Li2TaNbO6 [R3], R3 order with 50% unlike pairs by DFT (LDA) -> relative energy vs. the R3 ordering with 70% heteroatomic pairs 133.0 meV/atom